Simulation summary

Within MS2, HfZrO4 (Cmmm) is found to have an energy relative to the I41/a structure of 29.58 meV/atom. Within vdW-DF-cx, NbO2 (C2/m) (remark: doubtful: it includes the strain energy of another functional's geometry) is found to have an energy relative to the I41/a structure of 53.60 meV/atom. Within PET-OMat-S (machine-learned potential), ZnCu2O4 (Fd-3m) is found to have an energy relative to the I41/a structure of -3.93 meV/atom.